PBEsol on r2SCAN+rVV10 geometries gives a slab model of the antipolar orthorhombic Pbca HfO2 (100) surface (free-standing, 6 cation layers) (indexed on a 10.0 × 5.2 × 5.0 Å cell, with 1 NH3 taken up on each face per 26 Å² cell) (remark: not checked against measurements; sensitive to the arrangement of H) a magnitude of the difference between its faces' vacuum levels of 0.01 eV.

HSE06 on r2SCAN+rVV10 geometries gives a free-standing (100) film of 6 cation layers cut from polar orthorhombic (Pca21) ZrO2 (polar axis c, with 2 × (O replaced by NH) on each face per 26 Å² cell) (remark: not checked against measurements; sensitive to the arrangement of H) a magnitude of the difference between its faces' vacuum levels of 0.00 eV and a change in ionisation energy from the bare film (from the bulk band edge, mean of both faces) of -1.96 eV.

LDA on r2SCAN+rVV10 geometries gives a free-standing (101) film of 5 cation layers cut from tetragonal (P42/nmc) Hf0.5Zr0.5O2 (indexed on a 3.6 × 3.6 × 5.2 Å cell, Hf and Zr in alternate planes, with 2 H2O taken up on each face per 45 Å² cell) (remark: not checked against measurements; it may have no barrier to the lower form; sensitive to the arrangement of H; only metastable) a magnitude of the difference between its faces' vacuum levels of 0.44 eV.